Calculations on D03 Cu3Al ((111) plane strained biaxially by +2%, remaining dimensions unchanged) with r²SCAN yield a lowest Γ-point phonon frequency excluding acoustic modes (imaginary reported as negative) of 143.6 1/cm. Calculations on Br6 Pb2 V1 (C2/m) (at the lattice parameters of VPb2I6) with r2SCAN+rVV10 yield a lowest Γ-point phonon frequency excluding acoustic modes (imaginary reported as negative) of 16.35 1/cm. With SCAN, we obtain for Al1 As1 B2 P2 (I-4m2) ((001) biaxial strain, ε = -1%) an elastic strain energy of 2.520 meV atom⁻¹ and an avg. in-plane stress (+ = tension) of -2.660 GPa. Calculations on Sc2 Zn1 Zr1 (P4/mmm) with PET-MAD-S 1.6 (machine-learned potential) yield a formation enthalpy of -0.21 eV per atom. Calculations on Al5 Nb1 Ti2 (Pmmm) with GGA-PBEsol yield a lowest Γ-point phonon frequency excluding acoustic modes (imaginary reported as negative) of 160.6 1/cm, an electron-phonon coupling parameter of 0.239 and an electron mean free path at 300 K of 10.42 nm. With GGA-PBEsol, we obtain for S4 Te1 Zn5 (R3m) a formation enthalpy of -0.69 eV per atom. Calculations on Ba2 Mg1 P2 (Cmc2_1) with AK13 yield a hole effective mass (harmonic mean over directions) of 0.844 mₑ. Calculations on Cs3ClBr2 (Immm) with MACE-MPA-0 (machine-learned potential) yield a mean atomic volume of 47.5 Å³ per atom. With r²SCAN, we obtain for Hf3 S4 Zr5 (Cm) a mean Zr–neighbor distance (3 nearest neighbors) of 2.593 Å and a mean Hf–neighbor distance (3 nearest neighbors) of 2.584 Å. With GGA-PBEsol, we obtain for CsRbMgCdP2 (Pmm2) a mean atomic volume of 27.5 Å³ per atom. With r²SCAN, we obtain for Na2YInI6 (R3) a static k value of 10.0. Calculations on Al1 Hf2 Si2 (Immm) with HSE yield a Debye temperature from elastic constants of 412.1 K.